Computed values

PBEsol, Reuss's bound at 300 K gives tetragonal BaAu$_{4}$Cd$_{2}$ in I4/mmm, #139 a Reuss-averaged bulk modulus at 300 K (PBEsol) of 78.5 GPa.
PBEsol, Reuss's bound at 300 K gives tetragonal Al$_{4}$Si$_{7}$P$_{5}$ in P$\bar{4}$m2, #115 a Reuss-averaged bulk modulus at 300 K (PBEsol) of 86.9 GPa.